Calculations on a sheet of Ti2PdS6 [P-1] (3 layers) with rVV10 yield an energy of cleavage of 0.47 J/m2. With r²SCAN+D3(BJ), we obtain for a sheet of Pd2S3 [Pmmn] (2 layers) an energy of cleavage of 0.32 J/m2. With rev-vdW-DF2, we obtain for an ultrathin sheet of HgTlF6 [P-1] (1-layer slab) an energy of cleavage of 0.34 J/m2. With LDA, we obtain for an ultrathin sheet of ZnIn2S4 [P63mc] (2 ML) an energy of cleavage of 0.56 J/m2. Calculations on a sheet of MnCo2Se6 [C2/m] (1 layer) with LDA yield an energy of cleavage of 0.44 J/m2. Calculations on an ultrathin sheet of ordered Zr0.75Ti0.25S2 [R-3m] (2 ML) with r²SCAN+rVV10 yield an energy of cleavage of 0.28 J/m2. Calculations on an ultrathin sheet of Ti3VTe8 [R-3m] (2 ML) with rVV10 yield an energy of cleavage of 0.43 J/m2. Calculations on a sheet of SbSe2 [C2/m] (1 layer) with PET-OMat-S+D3(BJ) (machine-learned potential) yield an energy of cleavage of 0.48 J/m2.